DFT results

crystal; space group; case; theory; result
Zr₄AuGaC₂; P6̄m2; -; r2SCAN; "field gradient Vzz (Au) -27.1 ×10²¹ V/m²; field gradient's asymmetry (Au) 0.00; quadrupole coupling size (Au) 358 MHz; highest NQR line (Au) 179 MHz"
K2Au2PaTe4; C2/m; 197Au Mössbauer spectrum; r²SCAN+rVV10; "quadrupole splitting (Au) 4.50 mm/s; field gradient Vzz (Au) 41.9 ×10²¹ V/m²; field gradient's asymmetry (Au) 0.28"
W2MoMnB4; Pmm2; -; r²SCAN with spin–orbit coupling; "magnetic anisotropy constant 0.062 MJ/m³; magnetic anisotropy energy 0.031 meV per magnetic atom"
CaPtTeO₆; P312; -; r2SCAN; "electron polaron mass 6.0 m_e; hole polaron mass 6.9 m_e"
La₂Ag₂O₂TeSe; P4mm; F_{O}, at the allowed chemical potentials that minimize its formation energy; r²SCAN with HSE06 band edges; formation energy with Fermi level in mid gap 0.58 eV
Zn₄P₆N₁₂Te; I4̄3m; calculated at 300 K; r2SCAN; "frequency below which heat is carried in 100 nm grains (50%) 131 cm-1; frequency below which heat is carried in 100 nm grains (90%) 453 cm-1"
MgAg₃Au₂; Cmmm; -; r2SCAN; "quadrupole coupling size (Au) 58.6 MHz; highest NQR line (Au) 30.5 MHz"
Cs2Au2Cd3; C2/m; 197Au Mössbauer spectrum; r2SCAN; "quadrupole splitting (Au) 2.89 mm/s; field gradient Vzz (Au) 27.1 ×10²¹ V/m²; field gradient's asymmetry (Au) 0.19"
La2PtGe2; C2/m; -; r2SCAN; "field gradient Vzz (Pt) 41.4 ×10²¹ V/m²; field gradient's asymmetry (Pt) 0.14"
CuIn3P2Te2; P-4m2; -; HSE06 with spin–orbit coupling; undoped conductivity over relaxation time (300 K) 1.7e-06 ×10¹⁸ per Ω m s
C₂₈H₃₂Cl₂MnN₈O₂; P1̄; -; r²SCAN with spin–orbit coupling; "magnetic anisotropy constant 0.0035 MJ/m³; magnetic anisotropy energy 0.016 meV per magnetic atom"
CaIrAuGa₂; P4/nmm; -; r2SCAN; "quadrupole coupling size (Ir) 111 MHz; highest NQR line (Ir) 55.7 MHz; field gradient Vzz (Au) 12.8 ×10²¹ V/m²; field gradient's asymmetry (Au) 0.00; quadrupole coupling size (Au) 169 MHz; highest NQR line (Au) 84.7 MHz"